First-principles data

The reaction PH2C(CH3)3(g) → PHC(CH3)3* + H* (dissociative adsorption) at facing atoms of two dimer rows (bare Si and bare Si) on clean Si(001)-2×1 (2.36 nm² cell) was studied in rev-vdW-DF2//r²SCAN+rVV10 (remark: r2SCAN+rVV10 missed its lab check on barriers; a state with two lone dangling bonds may have a lower, spin-polarized form), where its activation energy from the adsorbed state equals 0.46 eV, its transition-state energy relative to the separated reactants equals -1.16 eV and its backward reaction barrier equals 0.68 eV. Mg on Al's site next to Mg on Al's site in alpha-Al2O3 [R-3c] (charge 0, spin 1, about Ci symmetry, nucleus: O with 2 Al at 1.84 to 1.96 Å and 2 Mg at 2.01 to 2.25 Å, with the most spin, mean of 2 alike) was studied in HSE, where its PAW-sphere p spin population of the atom equals 0.595 electrons. Mo on Ti's site in rutile TiO2 [P42/mnm] (charge 0, spin 1, about C2h symmetry, nucleus: Ti with 6 O at 1.89 to 2.00 Å, 2.97 Å from the atom with the most spin, mean of 2 alike) was studied in DD-PBE0 on HSE06 geometries (remark: hardly checked against measurements for such a metal), where its A_iso(⁴⁷Ti) equals -2.86 MHz and its dipolar hyperfine constant T for ⁴⁷Ti (A∥ = a_iso + 2T) equals 0.06 MHz. the CH2NH* fragmentation step giving CH2* + NH* on a Ti5Si3(0001) slab with an Si/Ti mixed termination was studied in r²SCAN+rVV10//rev-vdW-DF2 (remark: the same calculation in rev-vdW-DF2 missed its lab check; run without spin, with rev-vdW-DF2's change with spin added; the program warned about an electronic state), where its activation energy from the adsorbed reactant equals 0.83 eV and its saddle-point energy with respect to the gaseous reactant equals -2.18 eV. P on W's site at the ⟨100⟩ edge dislocation in W [Im-3m] (Burgers vector ⟨100⟩, line along ⟨011⟩, glide plane (011), one defect per 8.9 Å of line) was studied in RPBE on PBEsol geometries (remark: the same calculation in r2SCAN missed its lab check), where its Eb to the dislocation, positive if attractive equals 3.11 eV. Within HSE, the F-decorated V_O near the interface between the (100) face of orthorhombic Hf0.5Zr0.5O2 and amorphous SiO2 (3.0 Å from interface 1, on the orthorhombic Hf0.5Zr0.5O2 side) (remark: one site in one model) is found to have a net magnetic moment (spin only) in charge state +1 of 0.00 μ_B, a minimum bond length at the F atom (F–Zr bond), charge state +1 of 2.182 angstrom and an IAO charge of the F atom, charge state +1 of -0.51 e. Within r²SCAN ΔSCF on r²SCAN+rVV10 geometries, a C atom (bonded to 2 H, O and C; one of 3 alike) of intact adsorbed Al(OEt)3 on α-cristobalite SiO2(101) with 4.9 single silanols per nm² (coverage 0.61 per nm²) (remark: its lab check passed, but had no case like this) is found to have a BE(C 1s) relative to E_vac of the surface prior to adsorption (single-line experimental calibration) of 291.70 eV. Within rev-vdW-DF2, Si2H6 on tetragonal WSi2(112), Si-terminated, precovered with CO (9.6 nm⁻²) (surface cell area 1.24 nm²) (remark: the surface itself rearranges; the layer rearranges into a lower form than its reference; an adsorbed state may be short-lived; the layer has a lower arrangement that the search missed; the search may have missed a lower arrangement of the layer; may include a further rebuilding of the surface; the layer is metastable) is found to have a largest Si-H bond length inside the adsorbate of 1.52 angstrom and an intramolecular Si–Si bond length of the adsorbed species of 2.35 angstrom. An O atom (bonded to 4 In; 2.84 Å from the defect) at an O vacancy (charge +2; the missing O was bonded to 3 In and 1 Zn; nearest metals In at 2.3 Å, In at 2.5 Å, In at 2.6 Å, In at 2.8 Å and Zn at 2.9 Å) in amorphous In-Zn oxide (In:Zn = 2:1) was studied in HSE06 on r²SCAN geometries (remark: such values missed their lab check; a learned potential made the glass; includes a lasting rearrangement of the glass), where its NQCC C_Q for ¹⁷O equals -2.17 MHz. An O atom (bonded to 1 In and 3 Ga; to 1 In and 2 Ga without the defect; 3.98 Å from the defect) at interstitial H (charge -1; as a hydroxyl; nearest metals Ga at 2.6 Å, In at 2.7 Å, Ga at 2.8 Å, Ga at 2.9 Å and Ga at 3.2 Å) in In-Ga-O in the amorphous phase (In:Ga at. ratio 1:5) was studied in HSE06 on r²SCAN geometries (remark: such values missed their lab check; a learned potential made the glass; metals trap two of the electrons, and in HSE06 such forms are almost never as stable as charge +1; includes a lasting rearrangement of the glass; the sign means little, as η is near 1), where its NQCC C_Q for ¹⁷O equals -2.84 MHz. A Ga atom (neighbours O at 1.83, 1.86, 1.86, 2.02 and 2.34 Å; nearest metal In at 3.11 Å; 3.08 Å from the defect) at interstitial H (charge +1; as a hydroxyl; nearest metals Ga at 2.4 Å, In at 2.6 Å, Ga at 2.8 Å, Ga at 2.9 Å and In at 3.0 Å) in In-Ga-O in the amorphous phase (In:Ga at. ratio 2:1) was studied in r²SCAN (remark: such values missed their lab check; a learned potential made the glass), where its C_Q (e²qQ/h) of ⁷¹Ga equals 26.4 MHz and its asymmetry ηQ of the quadrupole coupling tensor equals 0.02. A substitutional Ta impurity at the Hf site neighboring a substitutional Al impurity at the Zr site in ordered Hf0.5Zr0.5O2 [Pc] (alloy with ordered site occupancies, energetically preferred defect structure taken separately for each charge) was studied in HSE (remark: not checked against measurements), where its P_min (q = 0), lowest principal value of the elastic dipole tensor Pij (P > 0 for expansion) equals -16.2 eV, its P2 (q = 0), elastic dipole tensor eigenvalue with P1 ≤ P2 ≤ P3 (positive for expansion) equals -10.7 eV and its largest eigenvalue of the defect force-dipole tensor at charge 0 (positive when the defect expands the lattice) equals 0.5 eV. zinc blende ZnO co-doped with 16.7% Na and 16.7% Y on the cation sites (zero pressure, one Zn32Na8Y8O48 SQS) was studied in r²SCAN+rVV10 (remark: not checked against measurements), where its relative energy with respect to the wurtzite phase equals 34.5 meV per formula unit. An ordered monolayer of the carboxylic acid C3H6O2 (R-COOH → RCOO* + ½ H2, R = ethyl) on bare RuAl(110) (5.32 molecules per nm², 2 per cell) was studied in rev-vdW-DF2 (remark: this kind of calculation missed its lab check; r2SCAN+rVV10's magnetism here may be an artefact), where its film thickness from the topmost atom of the uncoated substrate to the topmost atom of the monolayer, ignoring hydrogen equals 4.3 angstrom. Within DD-RSH-CAM, a substitutional Y impurity at the Ga site in ordered Ga0.875Al0.125As [F-43m] (ordered-alloy host, Wyckoff position 24g, coordinated by 4 As atoms (mean bond length 2.46 Å)) is found to have a nearest-neighbour distance dNN of Y (neighbour: As), charge 0 of 2.69 angstrom and an yttrium displacement from the lattice site in the 0 charge state of 0.13 angstrom. Within r²SCAN molecular dynamics, one impact of a neutral 15 eV Ar atom on GaN(0001) with an Cl to top-Ga ratio of 3:4 (along the normal, aimed 0.1 Å from the highest Ga atom, closest distance of the line 1.78 Å to Cl 1.8 Å above the top and 1.85 Å to Cl 1.8 Å above the top, with the slab at 0 K, depths taken from the host's highest atom, positive beneath, negative above) (remark: one trajectory, not a mean) is found to have a depth of the incident particle at 1.3 fs of -5.04 angstrom, a depth of the incident particle at 8.9 fs of -4.39 angstrom, a depth of the incident particle at 16.6 fs of -3.74 angstrom, a depth of the incident particle at 24.8 fs of -3.10 angstrom, a depth of the incident particle at 30.4 fs of -2.72 angstrom and a depth of the incident particle at 34.6 fs of -2.48 angstrom.